Simulation summary

[r²SCAN on r²SCAN+rVV10 geometries] gaseous dichloro(methyl)aluminium (AlMeCl2), Al atom (bonded to C and 2 Cl), isolated molecule: atoms-in-molecules (AIM) charge on Al in the ground state = 2.29 e, atoms-in-molecules (AIM) charge on Al with the core vacancy present and its charge counted = 2.37 e